## amorphous InGaZnO4 quenched at 270 K/ps, O atom (bonded to 2 In and 2 Zn; 3.22 Å from the defect) at interstitial H (charge -1; as H on metal; nearest metals Ga at 1.6 Å, Ga at 2.2 Å, In at 2.2 Å, Ga at 2.8 Å and Zn at 3.0 Å)
r²SCAN results
remark: not checked against measurements; a learned potential made the glass; usually not the lowest form at this charge; without the cell's charged background, about 0.2 eV higher per unit of positive charge; with the core hole its sign may differ
initial-state O 1s core-level binding energy shift relative to the O average in the defect-free film: -0.41 eV
initial-state O 1s core-level shift (CLS) from the same atom's binding energy in the pristine structure: 0.27 eV